First-principles data

Rh [Fm-3m], (110) surface, 6.7 Å film; MEAM (force field); surface energy: 2.92 J/m2
CoNiCu [Imm2]; GGA-PBEsol; formation energy: 0.09 eV/atom
GeSiO₄ [C222₁], (110) facet, 10.2 Å thick film; GGA-PBE; mean distance to the nearest neighbour: 1.668 Å; distance between the film's outermost nuclei: 6.893 Å; shortest distance between two atoms: 1.631 Å
SnGeSi₁₀ [Cm], phosphorus dopant on a silicon site (site 8 of 10), x_P = 5%; GGA-PBEsol; calculated gap between filled and empty levels: 0.000 eV
NbS₂, 2D sheet; optB88-vdW; density of states within about 0.4 eV of the Fermi level: 0.702 states/eV per atom
MnB₂ [P6/mmm], zirconium dopant on a manganese site, 1-in-8 replacement; GGA-PBEsol; lattice constant a: 2.997 Å; lattice constant c: 3.031 Å; mean distance from the doped site to its 12 nearest neighbours: 2.363 Å; change in volume per atom: 5.068 %
BiSb₃S₃Te₃ [Cm], 2D sheet, 2L; PBE+D3(BJ) (remark: doubtful); electron affinity: 5.55 eV
PtSSe [P21/m], neutral Se vacancy, 24-atom cell; rev-vdW-DF2 (remark: doubtful: the average over energy may be far from the value at the Fermi level itself, and can even change the other way); density of states within about 0.4 eV of the Fermi level: 0.269 states/eV per atom